Simulation summary

W₂Si₃Ge (Amm2, no. 38) | PBE (remark: doubtful: it includes the strain energy of another functional's geometry) | formation enthalpy -0.20 eV/atom
Zr₂CSn MAX phase (P6₃/mmc, no. 194), neutral carbon self-interstitial, periodic cell with 32 atoms | r²SCAN+D3(BJ) | density of electronic states g(E) within roughly 0.4 eV on either side of the Fermi level 0.353 states/eV per atom
AgNaClBr (11-20) surface (R3m, no. 160), 8.1-Å-thick slab | HSE06@PBE | calculated smallest direct gap 3.755 eV
SnSiO₄ (C222₁, no. 20) | MACE-MPA-0 (machine-learned potential) | G_VRH 19.84 GPa | E_VRH 44.30 GPa | highest phonon frequency at q = 0 for the cell used in the calculation 990.0 1/cm
orthorhombic zinc silicon nitride (1 0 0) surface (Pna2₁, no. 33), 13.1-Å-thick slab | LDA | calculated energy gap 2.19 eV
MoTaS₂Se₂ (Pm, no. 6), sheet, 2-layer | rev-vdW-DF2 | density of electronic states g(E) within roughly 0.2 eV on either side of the Fermi level 0.603 states/eV per atom
Nb₂Ta₄CN₅ (Pm, no. 6) | WC | calculated energy gap 0.00 eV
CoSi2, (111) film, about 9 Å thick, with Fe for the outermost Si | PBEsol | density of electronic states g(E) within roughly 0.2 eV on either side of the Fermi level 0.380 states/eV per atom | spin polarization near the Fermi level -3.65 % | largest atomic spin magnetic moment 2.661 Bohr magnetons